First-principles data

crystal & system & method & remark & mole fraction in the saturated vapor at a total pressure of 1 Torr \\
\hline
gaseous GaC6H16NO in the saturated vapor over solid Ga2(C2H6NO)2(Et)4 (C2H6NO has SMILES NCC[O-]) & molecular crystal, space group P21/c, 2 formula units per primitive cell, hypothetical packing copied from the Al analogue & rev-vdW-DF2 & this method missed its lab check on differences between like compounds; melting and decomposition are ignored; this method overstates metal-organics' vapor pressures, on average over tenfold; the molecule's bonding changes as it leaves the crystal; this functional's sublimation energies depend on the pseudopotentials & 0.49 \\
gaseous ZrC10H27N3Si in the saturated vapor over solid Zr2(C6H15NSi)2(NMe2)4 (C6H15NSi has SMILES CC(C)(C)[Si](C)(C)[N-2]) & molecular crystal, space group P21/c, 2 formula units per primitive cell & r2SCAN+rVV10//rev-vdW-DF2 & the same calculation in rev-vdW-DF2 missed its lab check on differences between like compounds; melting and decomposition are ignored & 2.2e-21 \\
gaseous SnC2H6S in the saturated vapor over solid Sn3(Me)6S3 & molecular crystal, space group P21/c, Z = 8 in the primitive cell & r2SCAN+rVV10//rev-vdW-DF2 & the same calculation in rev-vdW-DF2 missed its lab check on differences between like compounds; melting and decomposition are ignored & 5.8e-16 \\